Calculated properties

amorphous phase of InGaZnO₄ (270 K/ps quench), Ga atom (neighbours O at 1.83, 1.86 and 1.86 Å; H at 1.63 Å; nearest metal Zn at 2.90 Å; 1.63 Å from the defect) at an O vacancy holding one H (charge +1; as H on metal; the missing O was bonded to 2 In, 1 Ga and 1 Zn; nearest metals Ga at 1.8 Å, In at 2.2 Å, In at 2.3 Å, Zn at 2.4 Å and In at 3.6 Å) by LAK ΔSCF on r²SCAN geometries (remark: not checked against measurements; a learned potential made the glass; without the cell's charged background, about 0.2 eV higher per unit of positive charge) -> E_B(Ga 2p) − ⟨E_B(Ga 2p, defect-free film)⟩ 0.15 eV